formula; symmetry; functional; result
MgSnF4; C2/c; r²SCAN shifted to the HSE06 gap; "refractive index at long wavelengths 1.71; electronic permittivity 2.93; refractive index at 589 nm 1.75; birefringence at long wavelengths 0.025; birefringence at 589 nm 0.035; Abbe number 25"
Au2NbGa; P4/mmm; r2SCAN; "plasma frequency 6.33 eV; rms Fermi velocity 7.77 ×10⁵ m/s; resistivity times mean free path 10.0 ×10⁻¹⁶ Ω m²; lowest plasma frequency 5.08 eV; highest plasma frequency 6.87 eV; resistivity times mean free path along best axis 8.49 ×10⁻¹⁶ Ω m²"
Ti3Pt4As4; I-42m; r2SCAN; "mean Bader basin volume (Ti) 10.1 Å³; mean Bader basin volume (Pt) 23.4 Å³; mean Bader basin volume (As) 21.0 Å³"
LiBa2Ag3Sb4; P-4m2; r²SCAN+rVV10; "electrons per atom (filled shells, Ba 5p) 6.0; band centre from the Fermi level (filled shells, Ba 5p) -13.61 eV; electrons per atom (filled shells, Ag 4d) 9.8; band centre from the Fermi level (filled shells, Ag 4d) -4.86 eV; electrons per atom (filled shells, Sb 5s) 1.8; band centre from the Fermi level (filled shells, Sb 5s) -9.07 eV"
C12H14N4O6; P-1; r²SCAN+rVV10; "mean Bader basin volume (C) 7.7 Å³; mean Bader basin volume (H) 5.1 Å³; mean Bader basin volume (O) 17.2 Å³; mean Bader basin volume (N) 11.6 Å³"
Ga2P3O9F3; P63/m; r2SCAN; "mean Bader basin volume (Ga) 6.8 Å³; mean Bader basin volume (P) 2.7 Å³; mean Bader basin volume (O) 15.4 Å³; mean Bader basin volume (F) 15.5 Å³"
Pa2O4S; R-3m; r²SCAN shifted to the HSE06 gap+SOC; "computed onset above band gap 0.09 eV; onset of direct absorption at 10 per μm 2.53 eV; direct absorption at 589 nm 0.00 per μm; efficiency of an ideal solar cell 0.5 μm thick by direct absorption 17.6 %"
PdGa3; Pnma; r2SCAN; states at the Fermi level 0.29 per eV per atom